Formula, Symmetry, System, Method, Result
cubic Al4 Mn1 Y1, F4̄3m, "double counting: fixed, bands: pbesol, kelvin: 600", PBEsol+DMFT at 600 K with a fixed double counting, "percentage of magnetic-ion-derived states at the poorer edge of the DMFT gap E_g, reported as 0 if E_g is zero or set by a wide band 0.00 %; DMFT average long-lived local moment per Mn atom 3.56 μ_B"
tetragonal Ca1 F4 Li2, I422, -, HSE06, theoretical electronic band gap 9.87 eV
orthorhombic Ge1 Pt1 Y1, Pnma, -, LDA, bulk modulus K 144 GPa
MgSnP2, Pbam, -, r2SCAN, net magnetization 0.00 Bohr magnetons per atom
Sr4HfTiO8, Pbam, -, r2SCAN, V/N 14.3 Å³/atom
monoclinic Ca1 Mo1 N3, C2/m, -, r2SCAN, volumetric mass density 4.23 g/cm3; decomposition energy (negative if stable) 115 meV/atom; energy of cohesion 5.17 eV atom⁻¹
cubic Cu4 Mg1 Sc1, F4̄3m, (211)-oriented surface, r2SCAN, surface energy σ 1.63 J m-2
monoclinic Ca2 Rh1 Si1, P2₁/m, -, r2SCAN, net magnetization 0.00 Bohr magnetons per atom